The (331) facet of ordered In0.75Al0.25Sb (space group #215) was studied in r2SCAN+rVV10, where its surface formation energy equals 0.70 J/m².